According to PBEsol, Al3 Co1(111) in Pm-3m (10.9 Å thick layer) has a mean distance to the nearest neighbour of 2.563 Å, a distance between the film's outermost nuclei of 8.929 Å and a shortest distance between two atoms of 2.499 Å.